Computed values

HSE06 on r2SCAN geometries predicts that an O atom (bonded to 3 In and 1 Zn; 2.94 Å from the defect) at an O vacancy holding one H (charge -1; as H on metal; the missing O was bonded to 2 In and 2 Zn; nearest metals Zn at 1.9 Å, In at 2.0 Å, In at 2.5 Å, Zn at 2.8 Å and In at 3.5 Å) in InGaZnO₄ (amorphous, quench rate = 270 K/ps) (remark: such values missed their lab check; a learned potential made the glass; metals trap two of the electrons, and in HSE06 such forms are almost never as stable as charge +1; includes a lasting rearrangement of the glass) has a ¹⁷O quadrupolar coupling constant C_Q of -1.31 MHz.
rev-vdW-DF2 gives one Ga atom filling a single Mo vacancy 3.1 Å beneath the Si-terminated (112) facet of tetragonal-phase MoSi₂ (remark: this method missed its lab check on pure metals) a formation energy of substitutional Ga at the Mo site relative to GaH₃(g) − 3/2 H₂(g) and Mo(s) of 1.67 eV and an energy change on moving the impurity to this site from an equivalent site 5.0 Å below the surface of -0.48 eV.
DFT (r2SCAN) gives wurtzite-structure AlN containing 8.33 at.% boron and 8.33 at.% lanthanum relative to total cations (stress-free, one quasi-random Al40B4La4N48 cell) a longitudinal wave velocity along the c axis at constant electric displacement of 9.65 km/s.
r2SCAN+rVV10 gives H₂O₂/Cu(111), clean surface (coverage 1.14 per nm², intact) (remark: at best metastable, as a reacted form is lower in r2SCAN+rVV10) a Q_Bader(adsorbate), net of -0.05 e and a ΔΦ_ads of 0.00 eV.
hybrid DFT (HSE06) predicts that F on O's site next to F on O's site in monoclinic HfO2 in P21/c (in its lowest form at each charge) (remark: the supercell may bias an open shell's anisotropy; not checked against measurements) has a minimum eigenvalue of the elastic dipole tensor P(q = -1), electron chemical potential at the VBM (positive for a defect that expands the host) of -6.3 eV, an intermediate principal double-force moment of the defect (elastic dipole, positive = expansive), charge -1, Fermi level at the top of the valence band of 1.6 eV and a largest elastic dipole eigenvalue at charge -1, Fermi energy at the valence-band maximum (positive if the lattice expands) of 3.3 eV.
transition-state theory on rev-vdW-DF2//r2SCAN+rVV10 gives the reaction Ru(EtCp)2 → C14H17Ru* + H* (by C-H scission; Ru(EtCp)2 = bis(ethylcyclopentadienyl)ruthenium) at a full inhibitor layer of acetic acid (bound by AcOH → C2H3O* + O* + ½ H2; 3.9 per nm²) on bare Mo(110) (1.54 nm² cell, gas at 10 Pa) (remark: not checked against measurements; assumes that the H is carried off; with estimated vibrations) a log₁₀ of the net reaction rate per surface site (s⁻¹) at 150 °C, side reactions ignored of -9.5, a log₁₀ of the net reaction rate per surface site (s⁻¹) at 250 °C, side reactions ignored of -8.0 and a log₁₀ of the net reaction rate per surface site (s⁻¹) at 350 °C, side reactions ignored of -6.9.
scalar-relativistic r2SCAN gives the Ar–Rb pair (neutral atoms, isolated) (lowest electronic state found, the interaction energy over the bare nuclei's repulsion) (remark: not checked against measurements) a screening function χ at an internuclear separation of 0.2 Å of 0.252, a screening function χ at an internuclear separation of 0.25 Å of 0.193, a screening function χ at an internuclear separation of 0.3 Å of 0.151, a screening function χ at an internuclear separation of 0.35 Å of 0.122, a screening function χ at an internuclear separation of 0.4 Å of 0.101 and a screening function χ at an internuclear separation of 0.45 Å of 0.0818.
DFT (PBEsol) gives Ni5Sb2 in C2/m (r2SCAN structure, axes b < c < a) a Fermi velocity averaged over the Fermi surface of 3.56 ×10⁵ m/s.
optB88-vdW//rev-vdW-DF2 predicts that Ru(CH₃)* → Ru* + CH₃* on the Ru(0001) surface (remark: the same calculation in rev-vdW-DF2 missed its lab check) has an energy barrier for the surface reaction from the adsorbed initial state of 0.61 eV.
hybrid DFT (HSE06) gives the vacancy-H pair (Vac(Zn)–Hᵢ) in wurtzite ZnO (charge 0, spin 1/2, about C1 symmetry, nucleus: O with 3 Zn at 1.90 to 1.91 Å, 3.46 Å from the atom with the most spin, mean of 2 alike) a net p-electron spin within the atom's projector augmented-wave sphere of 0.017 electrons.
DD-RSH-CAM predicts that Si-site Y (Y(Si)) in beta-Si₃N₄ (remark: this method missed its lab check) has a charge-state transition level (0/−1) referenced to the VBM of 1.32 eV and a charge-state transition level (0/−1) under the CBM of 5.57 eV.
r2SCAN+rVV10 predicts that a free-standing (111) slab of polar orthorhombic (Pca21) ZrO₂ with 5 cation layers (polar axis c, with 3 NH3 taken up on each face per 46 Å² cell) (remark: not checked against measurements) has an average bond length of NH₃ coordinated to 1 cation on the positively polarized surface of 2.44 Å, a Bader charge averaged over NH₃ species bonded to 1 cation at the surface with positive bound charge of 0.02 e, a ⟨M–O⟩ bond length of 2-coordinated O at the positive polar (P⁺) termination of 2.06 Å, an avg. Bader charge of O (CN = 2, +P surface) of -1.31 e, a ⟨M–O⟩ bond length of 3-coordinated O at the positive polar (P⁺) termination of 2.14 Å and an avg. Bader charge of O (CN = 3, +P surface) of -1.33 e.
DFT (r2SCAN) predicts that an O atom (neighbours Ga at 1.89 Å (which has 4 O), Zn at 1.99 Å (4 O), Ga at 1.99 Å (4 O), In at 2.29 Å (5 O); 2.43 Å from the defect) at interstitial H (charge -1; as H on metal; nearest metals Ga at 1.7 Å, In at 2.1 Å, In at 2.4 Å, Zn at 2.8 Å and In at 3.0 Å) in a-In–Ga–Zn–O with cation ratio In:Ga:Zn = 1:2:1 (remark: not checked against measurements; a learned potential made the glass; usually not the lowest form at this charge; includes a lasting rearrangement of the glass; without the cell's charged background, about 0.2 eV higher per unit of positive charge; with the core hole its sign may differ) has an O 1s binding energy shift in the initial-state approximation, relative to the O mean in the pristine film of -0.19 eV and an initial-state O 1s core-level shift (CLS) from the same atom's binding energy in the pristine structure of -0.61 eV.
r2SCAN+rVV10 gives wurtzite-type Al₀.₆₇Sc₀.₃₃N with gallium substituted on 33.3% of the cation sites (stress-free, one quasi-random Sc16Al16Ga16N48 cell, single domain) (remark: not checked against measurements) a stiffness matrix element C11 of 300 GPa, a stiffness matrix element C12 of 147 GPa, a stiffness matrix element C13 of 130 GPa, a stiffness matrix element C33 of 224 GPa and a stiffness matrix element C44 of 89 GPa.
a collision-limit estimate on ωB97M-V//PBE0-D3(BJ) predicts that the gas-phase reaction SnF3Cl → SnF3 + Cl (remark: not checked against measurements) has an upper bound on log10(k∞/s⁻¹) at 200 °C of -21.6, an upper bound on log10(k∞/s⁻¹) at 300 °C of -14.9 and an upper bound on log10(k∞/s⁻¹) at 400 °C of -10.2.
transition-state theory on rev-vdW-DF2//r2SCAN+rVV10 predicts that the reaction [CH3O3S]* + Hf(NMe2)4 → NMe2* + [CH3O3S]Hf(NMe2)3* (Hf(NMe2)4 = tetrakis(dimethylamido)hafnium) at a full inhibitor layer of methanesulfonic acid (bound by MeSO3H → CH3SO3* + ½ H2; 6.1 per nm²) on bare W(110) surface (1.48 nm² cell, gas at 10 Pa) (remark: not checked against measurements; an inhibitor lifts off the surface, over an unknown barrier; from a constrained structure, not a true saddle; includes a rearrangement of the surface; the final products' energy is unknown; with estimated vibrations) has a log₁₀ of the net reaction rate per surface site (s⁻¹) at 150 °C, side reactions ignored of -83.3, a log₁₀ of the net reaction rate per surface site (s⁻¹) at 250 °C, side reactions ignored of -68.7 and a log₁₀ of the net reaction rate per surface site (s⁻¹) at 350 °C, side reactions ignored of -58.7.
ωB97M-V//ωB97X-D3(BJ) gives the gas-phase dissociation n-C3F7⁺ → C3F6⁺ + F (parent molecule: heptafluoropropyl radical) (remark: not checked against measurements) a reaction energy for dissociation at 0 K of 3.76 eV.
RPBE ΔSCF on r2SCAN+rVV10 geometries gives a surface Ti atom (bonded to 5 N, and to F of the adsorbate; level with the adsorbate-free surface's top heavy atom; Ti-N 2.03 to 2.24 Å, Ti-adsorbate F 2.03 Å; one of 2 alike) beside intact adsorbed WF6 on clean TiN(100) (coverage 0.86 per nm²) (remark: its lab check passed, but had no case like this; its calibration, in a metal, may not carry over) a Ti 2p3/2 binding energy (referenced to the Fermi level, calibrated to one measured line) of 455.06 eV.
transition-state theory on rev-vdW-DF2//r2SCAN+rVV10 predicts that the reaction O-H* + Hf(OtBu)4 → O-Hf(OtBu)3* + tBuOH (Hf(OtBu)4 = tetrakis(tert-butoxo)hafnium) at a full inhibitor layer of butylphosphonic acid (bound by BuPO3H2 + OH* → PC4H10O3* + H2O; 3.4 per nm²) on amorphous SiO2 with 4.1 OH per nm² (1.45 nm² cell, gas at 10 Pa) (remark: not checked against measurements; crowded by its periodic images; from a constrained structure, not a true saddle; one patch of a glass that a learned potential made; other bonds change too; the final products' energy is unknown; the slab has a lower form; with estimated vibrations) has a log₁₀ of the net reaction rate per surface site (s⁻¹) at 150 °C, side reactions ignored of -85.6, a log₁₀ of the net reaction rate per surface site (s⁻¹) at 250 °C, side reactions ignored of -70.9 and a log₁₀ of the net reaction rate per surface site (s⁻¹) at 350 °C, side reactions ignored of -60.8.
LC-ωPBE-D3(BJ)/SMD//B3LYP-D4 with no outer waters predicts that the aqueous conversion of [Y(H2PO4)(H2O)7]²⁺ (square antiprismatic, singlet, ligand bound by 1 phosphoryl O, protonated at phosphoryl O ×2) to [Y(H2PO4)(H2O)6]²⁺ (capped trigonal prismatic, singlet, ligand bound by 1 phosphoryl O, protonated at phosphoryl O ×2) (balanced by liquid water; ligand, in any protonation state: phosphate) (remark: not checked against measurements) has a ΔG° at 25 °C of -2.1 kJ mol⁻¹.
DFT (r2SCAN) predicts that an O atom (bonded to 4 In at 2.07 to 2.36 Å) in a-In₂O₃ (defect-free, quenched sample 2) (remark: such values missed their lab check; a learned potential made the glass) has a ¹⁷O quadrupolar coupling constant C_Q of 2.88 MHz and an asymmetry parameter η of the electric field gradient tensor of 0.81.
PBEsol on r2SCAN+rVV10 geometries gives a rutile TiO₂ supercell (8 formula units) with 1 Ge substituting for Ti ((001) film at 0% biaxial strain, space group C2/m, the ideal rutile cell's axes a ≤ b) (remark: this method missed its lab check) an ε∞ along a of 6.88, a high-frequency relative permittivity ε∞ in the b direction of 6.88 and an ε∞ (E ∥ c) of 8.20.
r2SCAN+rVV10 gives a free-standing (101) slab of polar orthorhombic (Pca21) Hf₀.₅Zr₀.₅O₂ with 8 cation layers (polar axis c, Hf and Zr in alternate planes, with 1 × (O replaced by N on the positive face and O replaced by F on the negative face) per 37 Å² cell) (remark: not checked against measurements) a layer-averaged cation Bader charge (cation layer 1, numbered from the positive face of the polarisation) of 2.52 e, a layer-averaged cation Bader charge (cation layer 2, numbered from the positive face of the polarisation) of 2.61 e, a layer-averaged cation Bader charge (cation layer 3, numbered from the positive face of the polarisation) of 2.65 e, a layer-averaged cation Bader charge (cation layer 4, numbered from the positive face of the polarisation) of 2.67 e, a layer-averaged cation Bader charge (cation layer 5, numbered from the positive face of the polarisation) of 2.67 e and a layer-averaged cation Bader charge (cation layer 6, numbered from the positive face of the polarisation) of 2.67 e.
rev-vdW-DF2 gives dissociation of cyclic CH(SiI₃)CHCHCHCH* into (Cp)* + SiI₃* on Co/Si-terminated CoSi(100) (remark: not checked against measurements) a reaction energy at infinite separation of the adsorbed species of -1.37 eV.
B2GP-PLYP-D3(BJ)//ωB97X-D3(BJ) predicts that Cl atom elimination from TaOCl upon gas-phase electron capture to leave the TaO⁻ anion (remark: not checked against measurements; a ground state's spin is unsure; lacks the spin-orbit correction; spin-contaminated) has a reaction threshold energy from thermochemistry at 0 K of 3.66 eV.
HSE06 on r2SCAN geometries gives the Si PKA in Si in #227 (bonded to 4 Si, 144-atom cell at 0 K, kicked about 3° off [211], 22° from pointing at a bonded neighbour, on a line that passes 0.9 Å from the Si atom 2.2 Å ahead, one trajectory after a recoil of 15.7 eV) (remark: not checked against measurements) a trajectory's peak potential energy above that of the defect-free crystal of 14.29 eV.
HISS + transition-state theory with a kT/h prefactor gives trivalent Si center back-bonded to two Si atoms and one O atom near the Si(001)/HfO₂ interface (0.6 Å into the Si from interface 2, the lower (001) face of Si against HfO2, total charge 0, reaction: Si• + NH3 → Si-NH2 + H) (remark: one path at one site in one model; the bonds that change differ from those named; the released atom ends up bonded, not free; not checked against measurements) a zero-point-corrected log10 of the reverse reaction rate in s⁻¹ at 125 °C of 5.1 and a zero-point-corrected log10 of the reverse reaction rate in s⁻¹ at 400 °C of 8.5.
DFT (r2SCAN) gives a Ga atom (bonded to 4 O; 3.22 Å from the defect) at an O vacancy holding one H (charge +1; as H on metal; the missing O was bonded to 2 In and 1 Zn; nearest metals In at 1.9 Å, In at 2.2 Å, Zn at 3.0 Å, Ga at 3.2 Å and In at 3.7 Å) in a-In–Ga–Zn–O with cation ratio In:Ga:Zn = 3:1:1 (remark: not checked against measurements; a learned potential made the glass; includes a lasting rearrangement of the glass; without the cell's charged background, about 0.2 eV higher per unit of positive charge; with the core hole its sign may differ) a Ga 1s binding energy shift in the initial-state approximation, relative to the Ga mean in the pristine film of 0.06 eV and an initial-state Ga 1s core-level shift (CLS) from the same atom's binding energy in the pristine structure of 0.10 eV.
RPBE//rev-vdW-DF2 gives Al(CH₂CHCH₂)Cl(ads) → AlCl(ads) + CH₂CHCH₂(ads) on mixed-terminated (Al/Ni) NiAl(110) (remark: the saddle has no imaginary mode on a rigid slab) an energy barrier for the surface reaction from the adsorbed initial state of 0.61 eV.
r2SCAN+rVV10 predicts that the reaction O-H* + Si(nPr)Cl3 → O-Si(nPr)Cl2* + HCl (Si(nPr)Cl3 = trichloro(propyl)silane) on amorphous Al₂O₃ with 7.2 OH per 100 Å² of surface (1.11 nm² cell) (remark: one patch of a glass that a learned potential made; other bonds change too; the slab has a lower form) has a length of the new Si-O bond in the product of 1.57 Å.
HSE06 on r2SCAN+rVV10 geometries gives polar orthorhombic (Pca21) HfO2 with Al on 12.5% of the cation sites and compensating vacancies on 3.12% of the O sites (stress-free, one quasi-random Hf28Al4O62 cell, uniform polarization reversal with oxygen crossing the cation planes, through Pbcm) (remark: a more distorted form of the stress-free polar phase is lower) a calculated band gap (at the transition state) of 4.9 eV.
scalar-relativistic r2SCAN gives the Co–Sb pair (neutral atoms, isolated) (lowest electronic state found) an energy gap between the two lowest electronic configurations found at 1.2 Å of 1 eV, an energy gap between the two lowest electronic configurations found at 1.3 Å of 0.10 eV, an energy gap between the two lowest electronic configurations found at 1.4 Å of 0.03 eV, an energy gap between the two lowest electronic configurations found at 1.5 Å of 0.17 eV, an energy gap between the two lowest electronic configurations found at 1.6 Å of 0.02 eV and an energy gap between the two lowest electronic configurations found at 1.8 Å of 0.05 eV.